First-principles data

zincblende GaAs in F-43m, #216, interstitial Ta atom, charge +2, spin 3/2, about Td symmetry, nucleus: As with 4 Ga at 2.45 to 2.46 Å, 6.34 Å from the atom with the most spin, mean of 24 alike; PBEsol on HSE06 geometries (remark: the isotropic part lacks core polarization; in a test radical the isotropic part was over 25% off the all-electron value); A_iso(⁷⁵As): 2.58 MHz; ⁷⁵As anisotropic hyperfine constant b (A∥ = a + 2b): 0.46 MHz